Simulation summary

Q: What does r²SCAN on HSE06 geometries give for a complex of Si on the C site and vanadium at the Si position in 4H-silicon carbide (4H polytype, charge +2, spin 1/2, on the hexagonal site of C and the hexagonal site of Si, about Cs symmetry, nucleus: C with 4 Si at 1.86 to 1.89 Å, 4.03 Å from the atom with the most spin) (remark: in a test radical the isotropic part was over 25% off the all-electron value)?
A: The ¹³C Fermi contact term a is 6.22 MHz and the axial component b of the carbon-13 hyperfine tensor (A∥ = a + 2b) is 0.98 MHz.

Q: What does HSE06 give for a substitutional In dopant (In$_\text{C}$) in cubic diamond (carbon) (charge +1, spin 1, about C3v symmetry, nucleus: C with 4 C at 1.51 to 1.55 Å, 2.27 Å from the atom with the most spin, mean of 3 alike)?
A: The ¹³C Fermi contact term a is 9.84 MHz, the axial component b of the carbon-13 hyperfine tensor (A∥ = a + 2b) is 2.33 MHz, the Voronoi spin population of the atom is 0.032 electrons, the s-projected spin magnetization within the atom's PAW sphere is 0.003 electrons and the PAW-sphere p spin population of the atom is 0.022 electrons.